Computed values

When the Ag2Sn3Se8 (1 1 0) surface (C2/m) (13.0 Å film) is calculated with HISS, the calculated band gap is 1.57 eV.
When the SiGe (0 0 1) surface (Fmmm) (14.6 Å film, hydrogen-capped) is calculated with HSEsol, the calculated band gap is 0.98 eV. When Si0.5Ge0.5 (alloy, amorphous) is measured, the optical gap is 1.43 eV (film, hydrogenated a-Si,Ge:H, about 50 at.% Ge, magnetron sputtered, Tauc plot).
When the hcp ruthenium (10-11) surface (P63/mmc) (4.1 Å film) is calculated with HSE06, the calculated band gap is 0.00 eV. Experiment gives bulk Ru (hexagonal, P63/mmc) a band gap of 0 eV (a metal, no gap).
We ran HSE06 on the Ru3RhAl4 (1 0 0) surface (I4/mmm) (6.3 Å film) and found that its calculated band gap is 0.00 eV.